Task: estimate the DFT-PBEsol result for the band of the antisymmetric C-H stretch of CH3 bonded to Si (2 modes per cell) at the reacting site after the step SiH3CH3(g) → SiH2CH3* + H* (at the two atoms of one dimer (bare Ge and bare Ge)) on otherwise H-covered Si(001)-2×1 (2.4 nm² cell) (remark: the product may have lower forms).
Answer: average length of the stretching bonds 1.102 Å

Q: What does rev-vdW-DF2 give for the band of the Hf-O stretch of OH bonded to Hf (mixed with the motion of the slab's own bonds; the highest in wavenumber of 3 such; one mode per cell) at the reacting site before the step Hf-O-H* + SiCl4 → Hf-O-SiCl3* + HCl (earlier: HfCl4 binds at O-H and loses Cl as HCl, then H2O replaces the grafted group's Cl with OH, releasing HCl (three times)) on (101)-oriented alpha-cristobalite SiO2 with 4.9 Q3 Si-OH surface sites per nm² (supercell cross-section 1.6 nm²)?
A: The average length of the stretching bonds is 1.924 Å.

Q: What does DFT-PBEsol give for the band of the symmetric N-H stretch of NH2 bonded to Si (one mode per cell) at the reacting site after the step Mo(CO)6 → Mo(CO)5* + CO on β-Si3N4(0001) with 6.0 NH2 and 6.0 NH per nm² (1.5 nm² cell) (remark: the product may have lower forms)?
A: The average length of the stretching bonds is 1.024 Å.